When Fe₂CoNi₅ intermetallic in P4/mmm, #123 is calculated with PET-OMat-S (machine-learned potential), the lowest optical phonon at the zone centre (negative if imaginary) is 138.6 cm⁻¹.
We ran PET-MAD-S 1.6 (machine-learned potential) on NbAl₅ intermetallic in P3̄m1, #164 and found that its lowest optical phonon at the zone centre (negative if imaginary) is 17.53 cm⁻¹.
We ran PET-OMAD-S (machine-learned potential) on C₃Ge₃NbSi₅ in P3m1, #156 and found that its lowest optical phonon at the zone centre (negative if imaginary) is -40.20 cm⁻¹.
We ran DFT-LDA on SSeSn₃Te in P3m1, #156 and found that its lowest optical phonon at the zone centre (negative if imaginary) is 51.46 cm⁻¹.
We ran PET-OMAD-S (machine-learned potential) on the lithium arsenide Li₃As in Fm3̄m, #225 and found that its lowest optical phonon at the zone centre (negative if imaginary) is 185.7 cm⁻¹.
When a two-dimensional crystal of C is calculated with PW91, the lowest optical phonon at the zone centre (negative if imaginary) is 814.4 cm⁻¹.
When ordered Zn₀.₂₅Cd₀.₇₅Te in P4̄3m, #215 (under uniaxial strain of -3.6% in the [110] direction) is calculated with MACE-MPA-0 (machine-learned potential), the lowest optical phonon at the zone centre (negative if imaginary) is 30.88 cm⁻¹.
When hexagonal diamond Si in P63/mmc (+3.6% biaxial strain in the (0001) plane, other dimensions held) is calculated with r²SCAN, the lowest optical phonon at the zone centre (negative if imaginary) is 113.2 cm⁻¹.
We ran GGA-PBE on ordered MgS₀.₆Se₀.₄ in R3m, #160 and found that its lowest optical phonon at the zone centre (negative if imaginary) is 38.92 cm⁻¹.
We ran PET-MAD-S 1.6 (machine-learned potential) on AsLu₄PSe₃ in P6̄m2, #187 and found that its lowest optical phonon at the zone centre (negative if imaginary) is -30.16 cm⁻¹.
When BiSbSe₄ in Cmcm, #63 is calculated with PET-OMat-S (machine-learned potential), the lowest optical phonon at the zone centre (negative if imaginary) is -41.62 cm⁻¹.
We ran PET-OMat-S (machine-learned potential) on Ag₃Cu₂NiIn₂ intermetallic in Amm2, #38 and found that its lowest optical phonon at the zone centre (negative if imaginary) is 51.70 cm⁻¹.
We ran SevenNet-l3i5 (machine-learned potential) on a two-dimensional crystal of BCGaO (constrained to the AlBCO lattice) and found that its lowest optical phonon at the zone centre (negative if imaginary) is 67.39 cm⁻¹.
We ran GGA-PBE on chalcopyrite CuGaSe2 in I-42d (at 2 GPa) and found that its lowest optical phonon at the zone centre (negative if imaginary) is 59.77 cm⁻¹.
When CoNiCuIn in F-43m is calculated with PET-OMat-S (machine-learned potential), the lowest optical phonon at the zone centre (negative if imaginary) is 135.2 cm⁻¹.
When PtS in P42/mmc (+5.4% shear strain between [110] and [001]) is calculated with r²SCAN, the lowest optical phonon at the zone centre (negative if imaginary) is 107.4 cm⁻¹.
When ordered ZnSe₀.₅Te₀.₅ in P3m1, #156 ((112̄0) in-plane biaxial strain of -0.5%) is calculated with GGA-PBEsol, the lowest optical phonon at the zone centre (negative if imaginary) is 42.91 cm⁻¹.
We ran MEAM (force field) on MnCo₃ intermetallic in Pmmm, #47 and found that its lowest optical phonon at the zone centre (negative if imaginary) is 131.7 cm⁻¹.
When C11b CuHf₂ (constrained to the Hf₂Pd lattice) is calculated with GGA-PBEsol, the lowest optical phonon at the zone centre (negative if imaginary) is 111.5 cm⁻¹.
When WPt3 in I4/mmm (-0.75% biaxial strain in the (001) plane) is calculated with r²SCAN, the lowest optical phonon at the zone centre (negative if imaginary) is 105.3 cm⁻¹.
We ran r²SCAN on cubic O₃W ((001) in-plane biaxial strain of -0.5%) and found that its lowest optical phonon at the zone centre (negative if imaginary) is -288.0 cm⁻¹.
When ordered Si₀.₆₂₅Ge₀.₃₇₅ in P4̄3m, #215 (pressurized to 1.5 GPa) is calculated with GGA-PBEsol, the lowest optical phonon at the zone centre (negative if imaginary) is 86.54 cm⁻¹.
We ran MACE-MPA-0 (machine-learned potential) on MoRu intermetallic in P6̄m2, #187 (-3.6% equibiaxial strain in (0001), other strain components zero) and found that its lowest optical phonon at the zone centre (negative if imaginary) is 141.5 cm⁻¹.
When WFe2B3 in Amm2 is calculated with SevenNet-l3i5 (machine-learned potential), the lowest optical phonon at the zone centre (negative if imaginary) is 108.7 cm⁻¹.
We ran GGA-PBE on ordered Ge₀.₁₂₅Si₀.₈₇₅ in Cmm2, #35 (pressurized to 1.5 GPa) and found that its lowest optical phonon at the zone centre (negative if imaginary) is 101.3 cm⁻¹.
We ran GGA-PBE on hexagonal-diamond Ge in P63/mmc (+2.4% shear strain between [11-20] and [0001]) and found that its lowest optical phonon at the zone centre (negative if imaginary) is 51.95 cm⁻¹.
When Cd₈SSe₄Te₃ in P3m1, #156 is calculated with PET-OMAD-S (machine-learned potential), the lowest optical phonon at the zone centre (negative if imaginary) is 15.06 cm⁻¹.
When beta-Sn in I41/amd is calculated with GGA-PBEsol, the lowest optical phonon at the zone centre (negative if imaginary) is 47.68 cm⁻¹.
We ran PET-OMat-S (machine-learned potential) on a sheet of H2CdO2 (-1% biaxial strain in its plane) and found that its lowest optical phonon at the zone centre (negative if imaginary) is 208.2 cm⁻¹.
We ran GGA-PBEsol on ordered Zn₀.₅Cd₀.₅ in Fd3̄m, #227 and found that its lowest optical phonon at the zone centre (negative if imaginary) is 77.78 cm⁻¹.
When AsGaInSb in P3m1, #156 is calculated with DFT-LDA, the lowest optical phonon at the zone centre (negative if imaginary) is 34.38 cm⁻¹.
We ran SevenNet-0+D3(BJ) (machine-learned potential) on the potassium cadmium antimonide KCdSb in P4/nmm, #129 (under uniaxial strain of +0.75% in the [110] direction) and found that its lowest optical phonon at the zone centre (negative if imaginary) is 33.55 cm⁻¹.